Compound & Symmetry & Case & Functional & Remark & Result \\
\hline
Hf7Ta & I4/mmm & - & rev-vdW-DF2 & doubtful: the cells may differ in a second way, such as a distortion that only some of them made, so their differences needn't come from the stated change & DOS within ~0.2 eV of E_F 1.537 states/eV per atom \\
HfO6Y2Zn & C2/m & - & MGGAC & - & calculated energy gap 4.48 eV \\
Ag3NiO6 & Cmmm & constrained to the NiCu3O6 lattice & r²SCAN & - & average distance from each atom to its closest neighbor 1.885 Å; ⟨d⟩ from the Ag site to its 4 NNs 1.916 Å \\
AlGaP2Se4Te4 & P1 & +1% uniaxial deformation along [100] & HSE & - & a 6.616 Å; length of lattice vector b 6.585 Å; cell length c 8.608 Å; calculated density 4.396 g/cc; average distance from each atom to its closest neighbor 2.338 Å; min. Se–1NN distance 2.215 Å \\
C4Ge2SiSn & I-42m & - & GGA-PBEsol & - & energy relative to the ordered I-4 structure -13.47 meV/atom \\
tantalum diarsenide & C2/m & +1.5% uniaxial deformation along [010] & PET-OMAD-S (machine-learned potential) & - & E(ε) − E(0) 1.666 meV/atom; uniaxial stress (tension positive) 2.112 GPa \\
Ca2PtO4 & Cmmm & - & HSE & - & cell volume per atom 14.4 Å³ per atom \\
Al6FeGa2 & P-62m & magnetic configuration: parallel & LDA (VWN) & - & DOS within ~0.4 eV of E_F 0.356 states/eV per atom; degree of spin polarisation around E_F -0.13 %; highest spin magnetic moment among all atomic sites 0.331 Bohr magnetons \\
TiAgZn6 & P4/mmm & - & GGA-PBEsol & - & DOS within ~0.2 eV of E_F 0.363 states/eV per atom \\
Hf3O18Y4Zr3 & Cm & under 2.5 GPa & GGA-PBEsol & - & cell volume per atom 13.7 Å³ per atom \\
Ge2Ni4Si2Zr3 & Immm & ε_biax = +2% in the (010) plane & HSE & - & calculated energy gap 0.00 eV \\
Br6Cu2Mo & R-3 & constrained to the Cu2MoCl6 lattice & r2SCAN+rVV10 & - & average distance from each atom to its closest neighbor 2.316 Å; ⟨d⟩ from the Br site to its 2 NNs 2.398 Å \\
CoGaNi2 & P4/mmm & - & HSE & doubtful: it includes the strain energy of another functional's geometry & E_f -0.27 eV per atom \\
PbTa2 & I4/mmm & - & r²SCAN & - & bulk modulus 158 GPa \\
CoFe2Ni4 & Imm2 & - & HSE & - & DOS within ~0.2 eV of E_F 0.321 states/eV per atom; degree of spin polarisation around E_F -40.99 %; highest spin magnetic moment among all atomic sites 3.276 Bohr magnetons \\
PbZn2O3 & Immm & - & HSE & - & calculated energy gap 2.77 eV \\
Ir4Nb3Ru5 & Pmmm & - & HSE & - & cell volume per atom 14.4 Å³ per atom \\
Al2CoRu & P4/mmm & constrained to the FeCoAl2 lattice & r²SCAN & - & DOS within ~0.2 eV of E_F 0.494 states/eV per atom; mean Fermi speed 4.904 10⁵ m/s; highest spin magnetic moment among all atomic sites 0.001 Bohr magnetons \\
Al2Ga2N3P & Cm & - & r²SCAN & - & a 12.30 Å; length of lattice vector b 3.317 Å; cell length c 5.738 Å; calculated density 4.259 g/cc; average distance from each atom to its closest neighbor 1.979 Å; angle β between the conventional lattice vectors a and c 117.4 degrees \\
SeSn2Te2 & Cmc21 & - & WC & - & calculated energy gap 0.00 eV \\
Co4GeMn3 & P4/mmm & - & GGA-PBEsol & - & cell volume per atom 11.2 Å³ per atom \\
ZrZnPbAl & Pmmm & - & r²SCAN & - & distance from lead to the furthest atom in its first coordination sphere 3.068 Å \\
In3Mg2 & R-3m & -4.5% (11-20) biaxial strain, out-of-plane dimension fixed & r²SCAN & - & DOS within ~0.2 eV of E_F 0.304 states/eV per atom; E(ε) − E(0) 38.55 meV/atom; avg. in-plane stress (+ = tension) -6.411 GPa \\
CoNi2Pt3Si3 & Imm2 & +1.5% uniaxial deformation along [001] & r²SCAN & - & DOS within ~0.2 eV of E_F 0.645 states/eV per atom; E(ε) − E(0) 1.608 meV/atom; uniaxial stress (tension positive) 2.375 GPa \\